Calculated properties

Within r²SCAN+rVV10, the reaction HfCp2Cl2 → C10H9Cl2Hf* + H* (by C-H scission; HfCp2Cl2 = dichlorobis(cyclopentadienyl)hafnium) at a full inhibitor layer of bis(dimethylamino)dimethylsilane (bound by SiMe2(NMe2)2 → SiC6H17N2* + ½ H2; 1.9 per nm²) on clean Ru(0001) (1.57 nm² cell) (remark: an unconfirmed saddle; the inhibitors move aside, over an unknown barrier) is found to have a Bader charge on the reacting Ru atom in the transition state of 0.07 e, a Bader charge on the reacting C atom in the transition state of -0.26 e and a Bader charge on the reacting H atom in the transition state of -0.03 e.